Computed values

r2SCAN gives Ti migration by the interstitial mechanism in WC in P-6m2 a titanium Bader net charge in the minimum-energy state of 0.86 e, a m_Ti, lowest-energy state of 0 Bohr magnetons, a relaxation volume Ω_rel of the lowest-energy state of 15.9 Å3, a minimum Ti-C distance in the ground state of 2.08 Å and a minimum Ti-W distance in the ground state of 2.28 Å.
HSE06 ΔSCF on r²SCAN+rVV10 geometries predicts that a surface O atom (bonded to 3 Zr, and to Zn of the adsorbate; 0.3 Å below the adsorbate-free surface's top heavy atom) beside the adsorbed product of the step ZnEt* → Zn* + Et* (earlier: ZnEt2 dissociates at its bond to Et) on clean monoclinic ZrO2(-111) surface (coverage 0.75 × 10¹⁴ cm⁻²) (remark: its lab check passed, but had no case like this; the product may have lower forms) has an O 1s binding energy (referenced to the vacuum level of the adsorbate-free surface, calibrated to one measured line) of 535.35 eV and an O 1s BE shift from the substrate signal of 0.17 eV.
LC-ωPBE-D3(BJ)/SMD//B3LYP-D4 with no outer waters and a literature proton hydration energy gives the aqueous equilibrium [Nb(SO4)(OH)3(H2O)2] + HSO4⁻ + H⁺ ⇌ [NbO(HSO4)(SO4)(H2O)3] + H2O (ligand, in any protonation state: sulfate) (remark: not checked against measurements, and ωB97M-V/SMD's mean absolute error on binding constants is 9.3 log units) a log K at 25 °C of -1.4.
r2SCAN predicts that an In atom (bonded to 5 O; 3.53 Å from the defect) at an O vacancy holding two H (charge +2; as one H on metal and a hydroxyl; the missing O was bonded to 2 In and 1 Ga; nearest metals Ga at 1.8 Å, In at 2.1 Å, In at 2.5 Å, Ga at 2.9 Å and Zn at 3.1 Å) in a-InGaZnO (In:Ga:Zn = 2:3:1) (remark: not checked against measurements; a learned potential made the glass; without the cell's charged background, about 0.2 eV higher per unit of positive charge; with the core hole its sign may differ) has an In 1s BE shift (initial state only) vs. mean In BE of the defect-free film of 0.20 eV and an initial-state contribution to the In 1s binding energy shift, referenced to the same atom with no defect present of 0.01 eV.
PBEsol ΔSCF on r²SCAN+rVV10 geometries gives a surface O atom (bonded to 3 Hf; 3.9 Å below the adsorbate-free surface's top heavy atom) beside reacted SiH3Cl (split into SiH3 (on O) and Cl (on Hf)) on amorphous HfO2 surface at a coverage of 6.7 OH per nm² (coverage 0.84 × 10¹⁴ cm⁻²) (remark: its lab check passed, but had no case like this; one small patch, and a learned potential made the glass; other products may be lower) an O 1s binding energy (referenced to the vacuum level of the adsorbate-free surface, calibrated to one measured line) of 534.35 eV and an O 1s BE shift from the substrate signal of -0.16 eV.
PBEsol predicts that perovskite BaTiO3 with 1 Ga for Ti and 1 Ta for Ti in 8 formula units (lowest arrangement found, stress-free, space group Cm, pseudocubic axes a ≤ b ≤ c, single domain at 0 K and fixed strain) (remark: the same calculation in r2SCAN+rVV10 missed its lab check; the cell is polar, so this may be a frozen ferroelectric's response) has an average static dielectric constant of 61.6, a static relative permittivity along the a axis of 72.8, a zero-frequency dielectric constant for E ∥ b of 72.8 and a zero-frequency relative permittivity for E ∥ c of 39.2.
DD-r²SCAN gives the F(O)–Ti(Hf) center in ordered Hf0.5Zr0.5O2 in Pc (ordered alloy, ground-state structure in each charge state) (remark: the supercell may bias an open shell's anisotropy; not checked against measurements) a formation energy sensitivity to equibiaxial tensile strain in the (001) plane for the defect with charge 0, ∂E_form/∂ε of 41 meV/% and a strain derivative of the defect formation energy under uniaxial tension along [100], charge state 0 of 15 meV/%.
rev-vdW-DF2 gives the band of the rock of CH3 bonded to N (mixed with the antisymmetric N-C stretch of CH3 bonded to N; the 2nd highest in wavenumber of 4 such; 13 modes per cell) at the reacting site after the step Ta(NMe2)5 → Ta(NMe2)4* + NMe2* on pristine Ru(0001) slab (slab model with a cell area of 1.0 nm²) (remark: not checked against measurements; the product may have lower forms) an IR intensity per cell from the dynamic dipole normal to the surface of 1.5 km/mol.
PBEsol predicts that the band of the antisymmetric Ga-N stretch of N bonded to three Ga and Hf (the 3rd highest in wavenumber of 3 such; one mode per cell) at the reacting site after the step HfCl4 → HfCl3* + Cl* on bare GaN(10-10) (slab model with a cell area of 1.0 nm²) (remark: not checked against measurements; the product may have lower forms; less sure, as it couples to atoms that were held; rough, from few k-points) has an IR intensity per cell summed over both in-plane directions of 1000 km/mol.
HISS + one-dimensional multiphonon theory with HSE06 coupling gives Cu(Y) in bixbyite Y2O3 (Y site type: 6 × O at mean 2.28 Å, spin polarization 1 μB at q = +1 and 2 μB at q = 0, metastable minimum used for q = 0) (remark: the host also self-traps holes; from an extrapolated curve; such values missed their lab check badly, and real capture can be far faster) a direct non-radiative multiphonon capture cross-section for holes at 300 K, defect initially in charge state 0 of 1.2e-15 cm².
HSE06 on r²SCAN geometries predicts that a Ga atom (bonded to 4 O; 2.66 Å from the defect) at an O vacancy holding two H (charge +2; as one H on metal and a hydroxyl; the missing O was bonded to 3 Ga; nearest metals Ga at 1.9 Å, Ga at 1.9 Å, Ga at 3.1 Å, Ga at 3.8 Å and Ga at 3.9 Å) in amorphous InGaO_x (In/Ga = 1/5) (remark: such values missed their lab check; a learned potential made the glass) has a ⁷¹Ga quadrupolar coupling constant C_Q of 16.9 MHz.
r²SCAN with HSE06 band edges predicts that Mn(Ga) in zinc-blende GaP (Δμ_i = 0 for all elements, relative to the elemental phases) (remark: not checked against measurements) has an E_form (E_F at midgap) of 0.41 eV and a favored charge state for the Fermi level at the gap center of -1 e.
rev-vdW-DF2 on r²SCAN+rVV10 geometries gives the reaction Si-O + HF → Si-F + H-O of one molecule with one Si-O bond in amorphous Na2Si2O5 (at one 1.64 Å bond picked as typical, with the attacked Si bonded to 4 O, and the leaving O to 2 Si at an angle of 130° to the bond) (remark: not checked against measurements; a learned potential made the glass; other bonds change too; the search is unsure in glasses with a metal) a pre-reactive complex energy relative to the separated reactants (free molecule and empty glass) of -0.88 eV.
r²SCAN+rVV10 gives the Ti_5 cluster on the bare CoSi2(111) surface, Si-Co-Si trilayer termination (energetically preferred flat adsorption geometry) (remark: the flat form may be barely stable, or a saddle; the flat form isn't level) a shortest Ti-Ti bond length in the cluster of 2.72 Å, a minimum distance to surface Co atoms of 2.38 Å, a net Bader charge of the cluster of 4.17 e, a Hirshfeld net spin population N↑ − N↓ of the cluster of 2.3 Bohr magnetons and a cluster adhesion energy referenced to the unrelaxed gas-phase cluster in its supported shape (positive means bound) of 18.31 eV.
binary-encounter-Bethe (BEB) theory on G0W0 levels//ωB97X-D3(BJ) gives gaseous Si(CF3)F (name: fluoro(trifluoromethyl)silicon) (remark: not checked against measurements) an electron-impact TICS at 12 eV of 0.162 Å², an electron-impact TICS at 15 eV of 0.510 Å², an electron-impact TICS at 20 eV of 1.73 Å², an electron-impact TICS at 30 eV of 4.50 Å², an electron-impact TICS at 50 eV of 7.39 Å² and an electron-impact TICS at 70 eV of 8.54 Å².
ωB97M-V//ωB97X-D3(BJ) predicts that the product complex of the gas-phase protolysis InHF2 + H2 → InH2F + HF (singlet) (remark: not checked against measurements) has a H − H(separated reactants) at 298 K of -21.7 kJ mol⁻¹.
r2SCAN predicts that interstitial P in Ti2N in P42/mnm (most stable site, P takes a site of N and pushes that atom out, P next to 6 Ti, host N displaced off the lattice sites) has a q_Bader(P) of -2.20 e and a QTAIM atomic basin volume of P of 21.2 Å3.
r2SCAN gives the N-P pair (interstitial N and P on Mo's site) in Mo in Im-3m (108-site supercell, 2.84 Å apart, sharing no host neighbours, N beside 5 Mo) a displacement of P from the ideal lattice site of 0.38 Å.
r²SCAN-D4/SMD//B3LYP-D4 gives the aqueous cleavage of the In-O bond of In(OH)2(H2O)-OSi(OH)3 (a cluster model of a silicate of In) by F⁻ (3 further explicit waters, etchant at 1 mol/L, a path on which the metal first binds the new group) (remark: this method missed its lab check; includes the metal's uptake of water; the metal may hold too few waters; forms with a further bridge, which can be much lower, were left out) a relative free energy of the product complex (PC) at 25 °C, with the sum of the isolated reactants set to zero of -34.2 kJ mol⁻¹.
r²SCAN on HSE06 geometries predicts that the Ca(Al)–V(O) center in alpha-Al2O3 in R-3c (charge +2, spin 1/2, about C1 symmetry, nucleus: O with 3 Al at 1.84 to 1.91 Å and 1 Ca at 2.33 Å, 2.67 Å from the atom with the most spin) (remark: in a test radical the isotropic part was over 25% off the all-electron value) has a ¹⁷O isotropic hyperfine coupling constant of -5.02 MHz and an anisotropic ¹⁷O hyperfine coupling constant b (A∥ = a + 2b) of -5.72 MHz.
harmonic transition-state theory on rev-vdW-DF2 gives the reaction Ir(EtCp)(chd)* → Ir(cyclo[C(CHCH3)CHCHCHCH])(chd)* + H* on Ir(111) precovered with 5.6 NH per nm² (1.61 nm² cell, chd: 1,3-cyclohexadiene) (remark: this method missed its lab check on clean surfaces' barriers; the layer rearranges into a lower form than its reference; the barrier may be too high, as the path starts above the reactants' lowest state; counts from the reactant's rearranged layer; the top may be too high, as its layer is in a higher form than the reactant's; the search may have missed a lower arrangement of the layer; may be too fast, as any rise to the separated fragments isn't counted) a log10 of the rate constant of the forward reaction in s⁻¹ at 200 °C of -1.0, a log10 of the rate constant of the forward reaction in s⁻¹ at 300 °C of 1.3 and a log10 of the rate constant of the forward reaction in s⁻¹ at 400 °C of 3.0.
harmonic transition-state theory on r²SCAN+rVV10//rev-vdW-DF2 gives the reaction NiCp(NO)* → Ni(NO)* + (Cp)* on Ni/Si-terminated NiSi(111) precovered with 4.3 I per nm² (periodic surface cell of 1.16 square nanometres) (remark: the same calculation in rev-vdW-DF2 missed its lab check on clean surfaces' barriers; the saddle has no imaginary mode on a rigid slab; the layer rearranges into a higher form than its reference, and a lower one may exist; DFT didn't follow the whole path; the saddle is mainly another motion than the bond's breaking; may be too fast, as any rise to the separated fragments isn't counted; further bonds break past the saddle) a log10 of the reactive uptake coefficient at 300 °C, excluding site blocking by the layer of 0.0.
PBEsol predicts that the band of the skeletal bend at B bonded to two F and two Rh (mixed with the symmetric B-F stretch of F bonded to B; the higher in wavenumber of 2 such; one mode per cell) at the reacting site before the step F* + BF2* → BF3 (earlier: BF3 dissociates at its bond to F) on bare Rh(111) (1.0 nm² cell) (remark: such values missed their lab check in r2SCAN+rVV10) has a vibrational frequency in the harmonic approximation of 534 cm⁻¹.
r2SCAN gives a suspended (111)-oriented film, 1.19 nm in thickness, of Ag in Fm-3m (slab of 5 atomic layers, ordered O adlayer (6.9 atoms/nm²) on the top surface) (remark: magnetic here, unlike the bulk, perhaps spuriously) a maximum atomic magnetic moment of 0.40 Bohr magnetons, a minimum local magnetic moment (negative if antiparallel to the largest) of 0.00 Bohr magnetons and a net total of the atom-resolved magnetic moments (11-atom cell) of 0.53 Bohr magnetons.